We ran HSE on interstitial Hf in diamond cubic Si (Fd-3m) (charge +2, spin 1, about C3v symmetry, nucleus: Si with 4 Si at 2.35 to 2.36 Å, 5.96 Å from the atom with the most spin, mean of 3 alike) (remark: the ground state is unsure) and found that its spin density integrated over the atom's Voronoi cell is 0.006 electrons, its s-orbital spin population in the atom's PAW sphere is 0.001 electrons and its atomic p spin population ρp (PAW sphere) is 0.002 electrons. When the reaction HF + Si(OH)3(CH2NH2) → CH3(NH2) + SiF(OH)3 in aqueous solution (in pure water, 1 M undissociated molecules, continuum solvation only) is calculated with LC-ωPBE-D3(BJ)/SMD//B3LYP-D4 (remark: checked against only a few measurements; the continuum hydrates HF too weakly), the free-energy change ΔG from reactants to products at 25 °C is -146.6 kJ mol⁻¹. When WSi2 (C11b), (103)[010] symmetric tilt GB, S on Si site (solute concentration at the boundary of 1 atom/1.00 nm²) is calculated with GGA-PBEsol (remark: not checked against measurements), the minimum segregation energy over all sites, relative to a substitutional site in bulk WSi2 (negative if bound) is -0.81 eV. When the H_i defect in MgO (most favourable atomic arrangement for each defect charge) is calculated with HSE (remark: not checked against measurements), the lowest principal value of the defect elastic dipole, q = +1, Fermi energy at the valence-band maximum (expansion positive) is 1.4 eV, the elastic dipole tensor, middle principal component, q = +1, EF at VBM, positive if the defect expands the lattice is 6.8 eV and the largest principal value of the elastic dipole tensor in charge state +1 with the Fermi level at the VBM (positive for lattice expansion) is 6.8 eV. When initially bare cubic TaN(100), after replacing 7.8 N per nm² by O (simulation cell with a 0.77 nm² cross-section parallel to the surface) is calculated with r²SCAN+rVV10 (remark: a rebuilt layer, which a real surface needn't reach; the starting surface has a lower form), the pre-modification mean Bader charge of surface Ta that becomes bonded to 1 added O is 1.90 e, the mean net atomic charge (Bader) after modification, surface Ta with 1 added O neighbors is 2.08 e, the initial mean bond distance to back-bonded N neighbors, intact bonds, for surface Ta that takes up 1 added O is 2.221 Å and the mean interatomic distance along intact Ta–N back bonds in the modified surface, for surface Ta binding 1 added O is 2.148 Å. We ran PBE0-D3(BJ) on r²SCAN+rVV10 geometries on the reaction Si-O + HF → Si-F + H-O of one molecule with one Si-O bond in organosilicate glass (SiCOH) with CH3/Si = 1/3 (Si30C10O55H30 model) (at the bond with the lowest-energy activated complex found) (remark: barely checked against measurements; the glass is a bond-switching model; probably about 0.2 eV too low, to judge by coupled cluster on molecules) and found that its activation barrier ΔE‡ referenced to the molecule's most stable precursor state at the bond is 1.00 eV. When the reaction Hf-O-H* + GaMe3 → Hf-O-GaMe2* + CH4 (next cycle's ligand exchange; following O-H* + HfCl4 → O-HfCl3* + HCl and then O-HfCl3* + H2O → O-HfCl2(OH)* + HCl and then O-HfCl2(OH)* + H2O → O-HfCl(OH)2* + HCl and then O-HfCl(OH)2* + H2O → O-Hf(OH)3* + HCl; the grafted Hf is bonded to one O and one OH of the surface) on α-cristobalite SiO2(101) surface with a single-silanol density of 4.9 nm⁻² (cell cross-section 1.63 nm² parallel to the surface) is calculated with RPBE//r²SCAN+rVV10 (remark: r2SCAN+rVV10 missed its lab check on barriers), the activation barrier relative to the adsorbed state is 0.75 eV, the transition-state energy relative to the separated reactants is 0.86 eV, the reverse barrier height with respect to the products in their adsorbed state is 1.53 eV and the overall activation energy, largest rise from any state to a later one, with desorption included is 0.86 eV. We ran r²SCAN+rVV10 on wurtzite AlN co-doped with Sr (4.17% of cation sites) and Sn (4.17% of cation sites) (fully relaxed Al44Sr2Sn2N48 supercell, one special quasi-random structure) and found that its mean Born effective charge of N, ⊥ c is -2.56 e and its mean Z*33 of N (3 ∥ c) is -2.71 e. When O atom elimination from SO2Cl upon gas-phase electron capture to leave the SOCl⁻ anion is calculated with B2GP-PLYP-D3(BJ)//ωB97X-D3(BJ) (remark: not checked against measurements; a ground state's spin is unsure), the thermodynamic threshold (T = 0 K) is 1.65 eV. When H trapped at a vacancy of C in Ta2AlC (P6_3/mmc) (H at a site neighboring 6 Ta) is calculated with r²SCAN, the net Bader charge of hydrogen is -0.67 e and the hydrogen atomic volume V from Bader partitioning is 4.7 Å³. We ran HSE06-D3//r²SCAN+rVV10 on BCl3 adsorbed on bare bixbyite Y2O3(111) (coverage 0.52 per nm², reacted: split into BCl2 (on O) and Cl (on Y), 1 B-Cl bond opened) (remark: not checked against measurements; other products may be lower) and found that its reactive adsorption energy relative to the gas-phase molecule (negative = exothermic) is -4.46 eV. We ran HSE06 on r²SCAN geometries on an O atom (bonded to 3 In and 1 Zn; 3.64 Å from the defect) at an O vacancy (charge 0; the missing O was bonded to 2 In and 1 Ga; nearest metals Ga at 1.8 Å, In at 1.8 Å, In at 2.7 Å, Ga at 2.9 Å and Zn at 3.3 Å) in amorphous InGaZnO4 of low density (5.53 g/cm³) (remark: such values missed their lab check; a learned potential made the glass) and found that its ¹⁷O C_Q is 2.47 MHz. We ran r²SCAN on a Ga atom (bonded to 4 O; 3.66 Å from the defect) at an O vacancy (charge 0; the missing O was bonded to 3 Ga; nearest metals Ga at 1.6 Å, Ga at 1.6 Å, Ga at 2.3 Å, Ga at 3.3 Å and Ga at 3.7 Å) in amorphous Ga-Zn oxide (Ga:Zn = 5:1) (remark: not checked against measurements; a learned potential made the glass; with the core hole its sign may differ) and found that its Ga 1s BE shift (initial state only) vs. mean Ga BE of the defect-free film is 0.37 eV and its initial-state Ga 1s core-level binding energy shift relative to the same atom in the defect-free structure is 0.07 eV. We ran transition-state theory on optB88-vdW//r²SCAN+rVV10 on the reaction [C5H7O2]* + Hf(OtBu)4 → OtBu* + [C5H7O2]Hf(OtBu)3* (Hf(OtBu)4 = tetrakis(tert-butoxo)hafnium) at a full inhibitor layer of acetylacetone (enol) (bound by Hacac → C5H7O2* + ½ H2; 2.7 per nm²) on W(110) (clean surface) (A = 1.48 nm², P = 10 Pa) (remark: not checked against measurements; from a constrained structure, not a true saddle; the final products' energy is unknown; with estimated vibrations) and found that its log10(net TOF / s⁻¹) at 150 °C, without competing reactions is -61.8, its log10(net TOF / s⁻¹) at 250 °C, without competing reactions is -51.4 and its log10(net TOF / s⁻¹) at 350 °C, without competing reactions is -44.3. When Mo(N(CH3)2)(NH3) adsorbed on Mo/N-terminated β-Mo2N(001) is calculated with rev-vdW-DF2, the net atoms-in-molecules (AIM) charge of the adsorbate is 0.05 e, the change in work function due to adsorption of one adsorbate per 1.08 nm² is -1.16 eV and the highest-frequency harmonic mode of the adsorbate is 3419 cm^-1. We ran rev-vdW-DF2 on Ta in place of one Ru atom 4.2 Å below the Ru/Si-terminated CsCl-type RuSi(110) surface (remark: this method missed its lab check on pure metals) and found that its substitutional formation energy E_form (Ta supplied by solid tantalum, Ru removed to solid ruthenium) is 1.91 eV.